Within PBE+D3(BJ), a nanosheet of Mg2H2O3 [No. 164] (1 layer) is found to have a distance between the outermost atomic planes of 6.465 Å and an a of 3.066 Å.

Within HSE06@PBE, the (010) surface of GaAl2N3 [Imm2] (4.7 Å film) is found to have an ionisation energy of 6.24 eV.

Within PBEsol, the (0001) surface plane of W-Rh compound WRh3 [No. 194] (8.8 Å film) (remark: doubtful: it includes the strain energy of another functional's geometry) is found to have a surface formation energy of 2.95 J/m².

Within HSE06, the (010) surface of Sc2TiSiO7 [Cm] (13.0 Å film) is found to have a computed direct band gap of 5.596 eV.